First-principles data

We ran transition-state theory on r2SCAN+rVV10 (no better than guessing on published processes) on the initial uptake of (cyclopentadienyl)tris(dimethylamido)hafnium with no inhibitor on adsorbate-free Cu(111) paired with hydroxylated monoclinic-phase ZrO2(-111) bearing 4.5 bridging OH per square nanometre (precursor at 10 Pa) (remark: this method missed its lab check on sticking probabilities; first steps on ideal surfaces, not a film's selectivity; this approach missed its lab check on selectivity; uptake on Cu(111) may be too high) and found that its log10 of the relative uptake rate on Cu(111) versus ZrO2 at 150 °C is 0.0, its log10 of the relative uptake rate on Cu(111) versus ZrO2 at 250 °C is -0.1 and its log10 of the relative uptake rate on Cu(111) versus ZrO2 at 350 °C is -0.4.